## hexagonal La2O3 [P-3m1], Y on La's site next to a vacancy of O, charge +1, spin 1/2, on the O site with 6 La at a mean 2.73 Å, about Cs symmetry, nucleus: La with 7 O at 2.35 to 2.75 Å, 3.82 Å from the atom with the most spin
PBEsol on HSE06 geometries results
remark: the isotropic part lacks core polarization
¹³⁹La isotropic hyperfine coupling constant: 13.7 MHz
anisotropic ¹³⁹La hyperfine coupling constant b (A∥ = a + 2b): 0.15 MHz

## ordered Hf0.5Zr0.5O2 [Pc, monoclinic], defect pair of substitutional Sr on the Hf site and substitutional La on the Zr site (SrHf–LaZr), polar orthorhombic phase, Hf and Zr in alternate (001) planes, charge 0, spin 1/2, about C1 symmetry, nucleus: La with 8 O at 2.20 to 2.91 Å, part of the defect, 4.7 Å from the atom with the most spin
HSE06 hybrid DFT results
remark: the defect's images may have set the spin's place; the isotropic part lacks core polarization
¹³⁹La isotropic hyperfine coupling constant: 19.8 MHz
anisotropic ¹³⁹La hyperfine coupling constant b (A∥ = a + 2b): 12.3 MHz